Task: estimate the rev-vdW-DF2 result for CH2C(CH2)OH on Cu(111).
Answer: minimum bond length from adsorbed-species carbon to surface copper 2.10 angstrom, C–H bond distance in the adsorbate 1.09 angstrom, length of the C–C bond in the adsorbed state 1.42 angstrom, C–O bond distance in the adsorbate 1.36 angstrom and O–H bond distance in the adsorbate 0.98 angstrom